Calculated properties

- cubic La6Sn2NO (Fm-3m), C_N center, 1 out of 4: WC DOS within ~0.4 eV of E_F 0.714 states/eV per atom
- monoclinic V2MnPd8 intermetallic (C2/m), (001)-oriented surface, 11.7 Å slab: r2SCAN+rVV10 DOS within ~0.2 eV of E_F 0.771 states/eV per atom, spin polarization near the Fermi level 48.96 %, largest atomic spin magnetic moment 4.283 μB
- monoclinic AlIn3Ga2Te6 (aluminum indium gallium telluride) (Cm): AM05 (remark: doubtful: it includes the strain energy of another functional's geometry) ΔH_f -0.23 eV atom⁻¹
- monoclinic Zn3Cd3S2SeTe3 (Cm): rSCAN (remark: doubtful: it includes the strain energy of another functional's geometry) enthalpy of mixing ΔH_mix from the Cm end members Cd6S2SeTe3 and Zn6S2SeTe3 2.494 meV/atom
- AlB2 (P6/mmm), Cu substituting for Al, 1 in 8: DFT-r2SCAN substitutional energy 0.54 eV
- MgScNi (Cmcm), (001) surface, 9.4 Å film: mBEEF DOS within ~0.2 eV of E_F 0.803 states/eV per atom
- rhombohedral uranyl fluoride (UO2F2) (R-3m), free-standing 2D crystal, 4-layer slab: r2SCAN+D3(BJ) harmonic average of the effective mass of holes over crystal directions 4.920 mₑ
- orthorhombic RbFeS2 (rubidium iron sulfide) (Immm), Mn_Fe center, 1 out of 8: DSH calculated largest energy gap near the Fermi level 2.197 eV, calculated energy separation between the highest filled and lowest empty states 1.032 eV, total magnetic moment per cell 1 μB, largest atomic spin magnetic moment 4.107 μB
- tetragonal Sr2MgIn3Al4 intermetallic (P-4m2), Cd_Al center (site 1 of 3), 1 out of 16: DFT-HSE06 DOS within ~0.4 eV of E_F 0.226 states/eV per atom
- hexagonal-diamond Ge (P63/mmc), Bi substituting for Ge, 1 in 48: DFT-PBEsol (remark: doubtful) substitutional energy 1.11 eV
- monoclinic Mn3Ga2Al2 intermetallic (C2/m), (100)-oriented surface, 4.0 Å slab: DFT-HSE06 DOS within ~0.2 eV of E_F 0.547 states/eV per atom, spin polarization near the Fermi level -12.29 %, largest atomic spin magnetic moment 4.228 μB
- monoclinic Ag2SiTe3 (Cm): vdW-DF2 calculated VBM–CBM gap 0.00 eV
- rhombohedral IGZO (InGaZnO4) (R3m), Re_Zn center, 1 out of 4: r2SCAN+rVV10 calculated largest energy gap near the Fermi level 1.925 eV, calculated energy separation between the highest filled and lowest empty states 0.000 eV [measured: undoped InGaZnO4 (R-3m): band gap = 3.5 eV (single crystal)]
- tetragonal Pd12Zn3Bi intermetallic (P4/mmm), Mg_Zn center (site 2 of 2), 1 out of 6: DFT-r2SCAN substitutional energy -0.60 eV
- orthorhombic Au12In3Bi intermetallic (Amm2), neutral V_Au center (site 3 of 7), 32-atom simulation cell: DFT-r2SCAN DOS within ~0.4 eV of E_F 0.276 states/eV per atom
- orthorhombic ordered GaP0.6As0.4 (Imm2), neutral V_P center (site 2 of 2), 50-atom cell, μ_i = μ_i(pure element): DFT-r2SCAN E_form 3.87 eV
- Y8FeGa2 (C2/m): DFT-HSE06 (remark: doubtful: it includes the strain energy of another functional's geometry) ΔH_f -0.15 eV atom⁻¹
- rhombohedral Ga7PAs6 (R3m), neutral P_As center (site 4 of 6), 42-atom simulation cell: B3LYP calculated largest energy gap near the Fermi level 1.688 eV, calculated energy separation between the highest filled and lowest empty states 1.688 eV
- monoclinic Ag5Al7 intermetallic (Pm): DFT-HSE06 DOS within ~0.4 eV of E_F 0.272 states/eV per atom
- Mo2STe2Se (Pm): rev-vdW-DF2 ΔH_f -0.54 eV atom⁻¹
- trigonal Zr9Mo3PdRh5 intermetallic (P312), dopants far apart: PET-OMat-S (machine-learned potential) defect–defect interaction energy (negative if attractive) 0.054 eV
- hexagonal Ni6AuIn4Bi intermetallic (P-6m2), Pb_In center (site 2 of 3), 1 out of 12: DFT-r2SCAN unit-cell parameter a 5.223 Å, cell parameter along the c axis 8.727 Å, mean distance between the dopant and its 6 nearest neighbours 2.641 Å, relative change in volume per atom 0.497 %
- cubic CaMg2La intermetallic (Fm-3m), neutral V_Mg center, 32-atom simulation cell: DFT-PBEsol DOS within ~0.4 eV of E_F 0.970 states/eV per atom
- LaTl5Te4 (C2/m), (110) surface, 8.9 Å film: DFT-HSE06 ionization potential 4.75 eV